Q: What does RPBE//rev-vdW-DF2 give for SiHCl2* → SiHCl* + Cl* on Ru(0001) (remark: not checked against measurements)?
A: The energy change of the surface reaction, each species adsorbed on its own is -0.53 eV.

Q: What does r2SCAN+rVV10//rev-vdW-DF2 give for Mo(CO)2(NO)* → Mo(CO)2* + NO* on Mo(110) (remark: this method puts whole depositions too far uphill)?
A: The energy change of the surface reaction, each species adsorbed on its own is 0.01 eV.